Mg-Ag-In compound Mg₂Ag₂In, (100) thin film, about 8 Å thick (on the ordered crystal's own axes), with Hg for the outermost Ag by DFT-r2SCAN => work function 3.98 eV
Sr3Bi2O (Cmcm) by SevenNet-0 (machine-learned potential) => shear modulus (Hill average) 11.60 GPa, Young's modulus (Hill average) 30.56 GPa, Poisson's ratio (Hill average) 0.318, longitudinal speed of sound in a polycrystal 2.712 km/s, transverse speed of sound in a polycrystal 1.402 km/s, elastic Debye temperature 146.1 K